Calculated properties

| formula | case | method | remark | result |
|---|---|---|---|---|
| interstitial hydrogen near the interface between amorphous La2O3 and the underlying amorphous HfO2 | distance to interface 1 = 0.7 Å, in a-La2O3, CN(O) = 1 at q = +1, CN(Hf) = 1 and CN(La) = 2 at q = -1 | DFT (r2SCAN) | one site in one model; one charge is only metastable; its depth differs with its charge; the same calculation in HSE06 missed its lab check | transition level above valence band of amorphous La2O3 (+1/0) 3.78 eV |
| missing O atom with 2 H atoms added, near the boundary of amorphous La2O3 on amorphous SiO2 | within non-crystalline SiO2, 6.0 Å from interface no. 1 | DFT (r2SCAN) | one site in one model; a metastable level in HSE06; the passivant doesn't stay bonded at the defect; the defect moves or rebonds away from this site; its rebonding leaves an atom further out short of a bond; an unsure charge correction; the same calculation in HSE06 missed its lab check | transition level above valence band of amorphous La2O3 (+3/+2) 0.22 eV |